Calculations on a near-interfacial V_Si center in a SiO2-on-Si(111) stack (3.8 Å into the Si from interface 2, at a site bonded to 4 Si) with r2SCAN (remark: one site in one model; one charge is only metastable; the defect moves or rebonds away from this site; a nearby site is lower; a lower state of another sort isn't counted; the same calculation in HSE06 missed its lab check) yield a transition level above valence band of Si (+2/+1) of -0.29 eV.